DFT results

Calculations on gaseous PtF2 with ωB97M-V//PBE0-D3(BJ) (remark: spin-orbit coupling is treated only roughly) yield a ground-state spin multiplicity of 3.
With RPBE + a Boltzmann size-effect model, we obtain for Cu2HfIn (Fm-3m) (single-crystalline, specularity parameter p = 0, average over crystal orientations) (remark: not checked against measurements; its bulk resistivity comes from a calculation that missed its lab check) a thin-film resistivity at 295 K (5 nm thick) of 26.1 μΩ cm, a thin-film resistivity at 295 K (10 nm thick) of 19.9 μΩ cm, a thin-film resistivity at 295 K (20 nm thick) of 16.6 μΩ cm and a thin-film resistivity at 295 K (50 nm thick) of 14.8 μΩ cm.